DFT results

Crystal & Symmetry & Case & Theory & Remark & Result \\
\hline
MgY₄ScOs₂ & R3̄m & - & PET-OMat-S (machine-learned potential) & - & elastic constant C44 14.56 GPa; Voigt-Reuss-Hill Poisson ratio ν_VRH 0.401; longitudinal wave speed cL in a polycrystal 3.673 km/s; transverse elastic wave velocity in the polycrystal 1.496 km/s; Debye temperature ΘD from the average sound velocity 178.7 K \\
Sr2TiSnO6 & I4/m & +2% uniaxial strain along [110] & vdW-DF-C09 & - & computed smallest direct gap 2.813 eV \\
Bi₂As₂SeTe₅ & - & freestanding sheet, using the Bi₂Sb₂SeTe₅ cell parameters & PBEsol & doubtful & IP 5.06 eV \\
BiScSeTe2 & - & sheet & HSEsol & - & computed smallest direct gap 1.372 eV \\